* SbAsP₂ in P1, triclinic, strained +4.5% in shear between [010] and [100]: PBE+D3(BJ) mean distance to the nearest neighbour 2.421 Å, shortest distance from Sb to its first shell of neighbours 2.564 Å, longest distance from Sb to its first shell of neighbours 2.605 Å
* GaB3N3As in Pmm2, on the lattice of GaB3N3P: optB88-vdW calculated smallest direct gap 0.872 eV
* cuprite (dicopper oxide), uniaxial strain ∥ [110]: +4.5%, transverse dimensions constant: MACE-MPA-0 (machine-learned potential) energy relative to the unstrained cell 9.584 meV/atom, uniaxial stress, positive in tension 4.886 GPa
* LiBiTi₂O₆ in R3, rhombohedral, (0001)-plane biaxial strain: -1%: hybrid DFT (HSE06) calculated band gap 3.9 eV
* KBiO₂ in R3̄m, rhombohedral: DFT (r2SCAN) (remark: doubtful) hole mass (harmonic mean over directions) 2.057 m_e
* InGa₂AlAs₄ in R3m, rhombohedral: DFT (r2SCAN) volume 24 Å³ per atom
* Ti2PtPdSi4 in Pm, -2.4% biaxial strain in the (100) plane: DFT (PBE) density of states within about 0.2 eV of the Fermi level 0.466 states/eV per atom, energy relative to the unstrained cell 8.692 meV/atom, mean in-plane stress, positive in tension -3.007 GPa
* LuWAs₃ in R3̄c, rhombohedral, under 2 GPa pressure: DFT (PBEsol) lattice constant a 7.151 Å, lattice constant c 13.76 Å, density 9.544 g/cm³, mean distance to the nearest neighbour 2.549 Å, shortest distance from As to its first shell of neighbours 2.489 Å, longest distance from As to its first shell of neighbours 2.787 Å
* Ga₅InP₆ in P3m1, trigonal: DFT (PBEsol) formation energy -0.4 eV per atom
* AlB₅N₆ in P6̄m2, hexagonal: PBE+D3(BJ) lattice constant a 2.644 Å, lattice constant c 19.66 Å, density 2.302 g/cm³, mean distance to the nearest neighbour 1.527 Å
* TaNb₂N₃ in P2₁/m, monoclinic, -1% [001] uniaxial strain: DFT (PBEsol) volume 10 Å³ per atom
* RbPbI₂Br in P4/mmm, tetragonal: DFT (r2SCAN) (remark: doubtful: it includes the strain energy of another functional's geometry) energy relative to the Pmmm structure -10.71 meV/atom